* a-InGaZnO (In:Ga:Zn = 4:1:1), O atom (of those within 4 Å) whose 1s level changes most at an O vacancy (charge +2): LAK with a full core hole on r2SCAN geometries (remark: such values missed their lab check; a learned potential made the glass; some sites include a lasting rearrangement of the glass) scatter (1σ) of the shift of the centroid of the O K-edge absorption (over 31 sites) 0.26 eV, shift of the centroid of the O K-edge absorption (relative to the same atom without the defect, mean over the 5 sites where it's bonded to 2 In and 1 Ga) -0.16 eV, shift of the centroid of the O K-edge absorption (relative to the same atom without the defect, mean over the 4 sites where it's bonded to 2 In, 1 Ga and 1 Zn) -0.22 eV, shift of the centroid of the O K-edge absorption (relative to the same atom without the defect, mean over the 5 sites where it's bonded to 3 In) -0.16 eV, shift of the centroid of the O K-edge absorption (relative to the same atom without the defect, mean over the 6 sites where it's bonded to 4 In) -0.21 eV, shift of the centroid of the O K-edge absorption (relative to the same atom without the defect, mean over the 4 sites where it's bonded to 1 In, 1 Ga and 1 Zn) 0.16 eV
* a-InGaZnO (In:Ga:Zn = 10:1:1), hydroxyl's O at interstitial H (charge +1): r2SCAN with half a core hole (remark: such values missed their lab check; a learned potential made the glass; some sites aren't minima in HSE06; some sites include a lasting rearrangement of the glass) scatter (1σ) of the shift of the centroid of the O K-edge absorption (over 28 sites) 0.22 eV, shift of the centroid of the O K-edge absorption (relative to the same atom without the defect, mean over the 6 sites where it's bonded to 2 In) 1.51 eV, shift of the centroid of the O K-edge absorption (relative to the same atom without the defect, mean over the 7 sites where it's bonded to 2 In and 1 Zn) 1.48 eV, shift of the centroid of the O K-edge absorption (relative to the same atom without the defect, mean over the 13 sites where it's bonded to 3 In) 1.48 eV